DFT results

Formula	Space group	Case	Functional	a [Å]	c [Å]	Crystal density [g/cm³]	avg. NN distance rNN [Å]	Distance from magnesium to the closest atom in its first coordination shell [Å]	Maximum distance from Mg to its first-shell neighbors [Å]
MgRh5	R32	-1.2% biaxial strain in the (0001) plane	r²SCAN	4.670	13.17	10.79	2.657	2.693	2.697